DFT results

[hybrid DFT (HSE06)] ScSiTe₃ [R3̄, no. 148]: calculated lowest direct bandgap = 1.76 eV
[DFT (r2SCAN)] vanadium cobalt boride VCoB₈ [P2₁2₁2, no. 18]: formation energy per atom = -0.19 eV per atom